## HfTi2VO8 in P2
DFT (LDA) results
largest spin moment on one atom: 0.786 μB